Simulation summary

1. C9H21Cl2N3OPt (P-1): r2SCAN+rVV10 energy above the ground-state hull 121 meV atom⁻¹, cohesive energy (E_coh) 4.21 eV atom⁻¹, density ρ 2.23 g/cm^3, formation energy per atom including spin-orbit coupling -0.304 eV atom⁻¹